Simulation summary

- Al1 Au2 Zr3 in #227: HISS computed energy gap between occupied and unoccupied states 0.000 eV